Calculated properties

SiH3Cl [No. 36] / revTPSS / me*: 0.79 m₀
HfZr2SiC4 [No. 156] / HSE06 hybrid DFT / me*: 0.54 m₀
zinc-blende GaN [No. 216], under uniaxial strain of -0.8% in the [110] direction / GLLB-SC / me*: 0.18 m₀ [experiment: unstrained GaN (zincblende, F-43m): electron mass 0.15 m_e]
alpha-PbO2-type SnO2 [Pbcn], -4.5% biaxial strain in the (100) plane / SOGGA / me*: 0.19 m₀ [experiment: unstrained SnO2 (P42/mnm): electron mass 0.3 m_e (density-of-states)]